crystal & case & functional & result \\
\hline
R8 Ge & substitutional boron atom (site 2 of 2), substituted fraction x = 1/32 & r2SCAN+SOC & D(E) averaged from about 0.4 eV below to about 0.4 eV above E$_{F}$ 0.105 states/eV per atom \\
CsI & film, in (001) orientation,, ca. 12 Å thick, outermost cesium exchanged for silver & r2SCAN & average nearest-neighbor distance 3.206 angstrom; out-of-plane distance between the outermost atoms 7.124 angstrom; first-neighbor distance from a substitutional site to the film's host atoms 2.849 angstrom \\